Calculated properties

At the SevenNet-0 (machine-learned potential) level, NbMo2CN2 [Amm2] shows a mean atomic volume of 10.7 Å³/atom.